DFT results

The initial uptake of trichloro(cyclopentadienyl)hafnium after the inhibitor bis(dimethylamino)dimethylsilane (100 Pa; a layer with a one-molecule gap in each cell wherever it stays) on bare Cu(111) as against amorphous SiO2 with 4.1 × 10¹⁴ OH/cm² (at 10 Pa precursor) was studied in transition-state theory on r2SCAN+rVV10 (no better than guessing on published processes) (remark: this method missed its lab check on sticking probabilities; first steps on ideal surfaces, not a film's selectivity; one patch of a glass that a learned potential made; the limits are for a further step that takes 1 s or no time; the slab has a lower form; this approach missed its lab check on selectivity; uptake on SiO2 may be too high), where its lower limit of log10 r_uptake(Cu(111)) − log10 r_uptake(SiO2) at 150 °C equals 2.4, its lower limit of log10 r_uptake(Cu(111)) − log10 r_uptake(SiO2) at 250 °C equals -0.4, its lower limit of log10 r_uptake(Cu(111)) − log10 r_uptake(SiO2) at 350 °C equals -2.3, its upper limit of log10 of the uptake rate on Cu(111) over that on SiO2 at 150 °C equals 5.3, its upper limit of log10 of the uptake rate on Cu(111) over that on SiO2 at 250 °C equals 5.3 and its upper limit of log10 of the uptake rate on Cu(111) over that on SiO2 at 350 °C equals 5.3.